Calculated properties

compound  space group  case  theory  remark  E_surf [J/m^2]
thortveitite-type As2Mn2O7(110) surface  -  d_slab = 10.4 Å  BLYP+U  not the ground state; doubtful: it includes the strain energy of another functional's geometry  0.22
Ir2Mo(100) surface  Pnma  d_slab = 9.5 Å  HSEsol  doubtful: it includes the strain energy of another functional's geometry  3.65
ordered Ba0.75Sr0.25(11-20) surface  P-6m2  d_slab = 4.3 Å  PBEsol  -  0.40
ordered ScTe0.5S0.5(11-20) surface  P6_3/mmc  d_slab = 5.7 Å  HSE06  doubtful: it includes the strain energy of another functional's geometry  0.83
ScVSb  Pnma  (100) surface, 10.7 Å film  r2SCAN  doubtful: the cells may be in different spin or electronic states, so their differences needn't come from the stated change  1.58
Ag2BiSbSe4(110) surface  Imma  d_slab = 14.3 Å  r2SCAN  -  0.26
Pd3Ni3Ge2Si  P-62m  (10-10) surface, 10.7 Å film  r2SCAN  -  1.57
Mo5NbTa2(100) surface  I4/mmm  d_slab = 11.2 Å  HSE12s  doubtful: it includes the strain energy of another functional's geometry  3.15
Au3Ag2In2  C2/m  (001) surface, 13.2 Å film  PBEsol  -  0.88
Ru6SbTi5(001) surface  Immm  d_slab = 6.5 Å  r2SCAN+SOC  doubtful: it includes the strain energy of another functional's geometry  2.94
Au4InSrZn(100) surface  I-4m2  d_slab = 7.1 Å  PET-OMAD-S (machine-learned potential)  -  0.90
CoGa3La3Sn2(10-10) surface  P-62m  d_slab = 12.8 Å  r2SCAN  -  0.76
O3RbV(010) surface  Pbcm  d_slab = 11.3 Å  BLYP  doubtful: it includes the strain energy of another functional's geometry  0.15
O3Sr2Zn(001) surface  C2/c  d_slab = 17.7 Å  r2SCAN  -  1.10
LaIrGe  P213  (001) surface, 12.9 Å film  PET-MAD-S 1.6 (machine-learned potential)  -  1.24
gamma-MnO2  C2/m  (001) surface, 6.0 Å film  r2SCAN  not the ground state  0.97